Simulation summary

Crystal & Symmetry & System & Method & Remark & Harmonic mean of the directional hole effective masses [mₑ] \\
\hline
NaSrHgBi & F-43m & -4.5% equibiaxial strain in (001), other strain components zero & DFT-PBEsol & doubtful: the gap is so narrow that the bands may be inverted & 0.123 \\